Calculated properties

With r2SCAN, we obtain for interstitial H next to interstitial H in diamond cubic Si (space group Fd-3m) (charge 0, nearly D2d symmetry, local vibrational mode: the 3rd highest of 4, mainly a rattling of the whole H2 molecule) a share of the mode's kinetic energy (on the other of the defect's two H) of 0.53, a share of the mode's kinetic energy (on one of the defect's two H) of 0.44 and an angle of the motion from a ⟨100⟩ direction (for the other of the defect's two H) of 20 degrees.